DFT results

* reaction Rh(MeCp)(chd)* → Rh(cyclo[C(CH2)CHCHCHCH])(chd)* + H* on Rh(211) precovered with 1.7 (MeCp) per nm², 1.78 nm² cell, chd: 1,3-cyclohexadiene: harmonic transition-state theory on r2SCAN+rVV10//rev-vdW-DF2 (remark: the same calculation in rev-vdW-DF2 missed its lab check on clean surfaces' barriers; the layer has a lower arrangement that the search missed; the slab's lower magnetic state isn't used; may be too fast, as any rise to the separated fragments isn't counted) log10 of the reactive uptake coefficient at 300 °C, excluding site blocking by the layer 0.0